{"formula": "surface step AlH(CH3)2(ads) → AlH(CH3)(ads) + CH3(ads) on Al/Rh-terminated RhAl(110) with a preadsorbed CH2CHCH2 coverage of 3.0 nm⁻²", "case": "1.01 nm² cell", "xc": "harmonic transition-state theory on RPBE//rev-vdW-DF2", "remark": "the saddle has no imaginary mode on a rigid slab", "log10 of the forward rate constant in s⁻¹ at 200 °C": 0.5, "log10 of the forward rate constant in s⁻¹ at 300 °C": 2.6, "log10 of the forward rate constant in s⁻¹ at 400 °C": 4.1, "lg(k_rev/s⁻¹) at 300 °C, site-normalised, unit coverages": 0.7, "log10 γ (reaction probability per gas-phase collision with the surface, no blocking by the layer, 300 °C)": -5.3}
{"formula": "the reaction Si2H6* → SiH3SiH2* + H* on Si-terminated tetragonal MoSi2(112) precovered with 3.6 (Cp) per nm²", "case": "1.65 nm² cell", "xc": "harmonic transition-state theory on r²SCAN+rVV10//rev-vdW-DF2", "remark": "the same calculation in rev-vdW-DF2 missed its lab check on clean surfaces' barriers; the layer rearranges into a higher form than its reference, and a lower one may exist; the search may have missed a lower arrangement of the layer", "log10 of the forward rate constant in s⁻¹ at 200 °C": -0.8, "log10 of the forward rate constant in s⁻¹ at 300 °C": 1.3, "log10 of the forward rate constant in s⁻¹ at 400 °C": 2.7, "lg(k_rev/s⁻¹) at 300 °C, site-normalised, unit coverages": 3.0, "log10 γ (reaction probability per gas-phase collision with the surface, no blocking by the layer, 300 °C)": -11.4}
{"formula": "CH3OH* → CH3* + OH* on CO-precovered Ir(211) (9.1 CO/nm²)", "case": "1.09 nm² cell", "xc": "harmonic transition-state theory on rev-vdW-DF2", "remark": "this method missed its lab check on clean surfaces' barriers; only an estimate, as no saddle converged", "log10 of the forward rate constant in s⁻¹ at 200 °C": -5.5, "log10 of the forward rate constant in s⁻¹ at 300 °C": -2.5, "log10 of the forward rate constant in s⁻¹ at 400 °C": -0.3, "lg(k_rev/s⁻¹) at 300 °C, site-normalised, unit coverages": 1.5, "log10 γ (reaction probability per gas-phase collision with the surface, no blocking by the layer, 300 °C)": -14.0}
{"formula": "reaction TiCpCl3* → TiCpCl2* + Cl* on Al-terminated γ-TiAl(110) precovered with 7.3 CH3 per nm²", "case": "1.37 nm² cell", "xc": "harmonic transition-state theory on RPBE//rev-vdW-DF2", "remark": "the surface itself rearranges; may include the slab's own magnetism; the layer rearranges into a lower form than its reference; counts from the reactant's rearranged layer; may be too fast, as any rise to the separated fragments isn't counted; the reactant is unbound in this method, so this means little", "log10 of the forward rate constant in s⁻¹ at 200 °C": -5.6, "log10 of the forward rate constant in s⁻¹ at 300 °C": -2.6, "log10 of the forward rate constant in s⁻¹ at 400 °C": -0.4}